bare Rh(111), surface Rh atom (bonded to 9 Rh, and to O and Ru of the adsorbate; 0.1 Å above the adsorbate-free surface's top heavy atom) beside reacted RuO4 (split into O3Ru (on Rh) and O (on Rh)), coverage 1.01 per nm² by r2SCAN+rVV10 (remark: other products may be lower) => d_min(Rh–Rh) 2.67 Å, longest Rh–Rh bond length 2.80 Å, r(Rh_surf–O_ads) 2.01 Å, r(Rh_surf–Ru_ads) 2.62 Å